Calculated properties

At the r²SCAN + SOC level, orthorhombic CsLaZnTe3 in Cmcm shows a 900 K thermoelectric power (TEP) without doping of -296 μV/K. According to r²SCAN + SOC, Ca3InAs2N in Immm (remark: The undoped crystal's own electrons and holes change the coefficient by 10 μV/K or more up to 10¹⁹ per cm³ at 300 K, up to 10²⁰ at 600 K and up to 10²⁰ at 900 K, and the second set's often at heavier doping and lower temperature too. Those values, of which some even have their sign reversed, hang on the gap, and on giving electrons and holes the same relaxation time. r2SCAN usually makes a gap too narrow. HSE06 gives these bands a gap of 0.02 eV) has an intrinsic Scc(300 K) of -80 μV/K, an intrinsic Scc(600 K) of -81 μV/K and an intrinsic Scc(900 K) of -71 μV/K. At the HSE06 + SOC level, GeSb2Se4 in R3m shows a Seebeck tensor component Saa at room temperature without doping of 22 μV/K, a Seebeck tensor component Saa at 600 K without doping of 15 μV/K, a Seebeck tensor component Saa at 900 K without doping of -12 μV/K, an intrinsic Scc(300 K) of 73 μV/K, an intrinsic Scc(600 K) of 124 μV/K and an intrinsic Scc(900 K) of 71 μV/K. At the HSE06 + SOC level, rhombohedral Hf3ZrS8 in R-3m shows a Seebeck tensor component Saa at 900 K without doping of -445 μV/K and an intrinsic Scc(900 K) of 267 μV/K.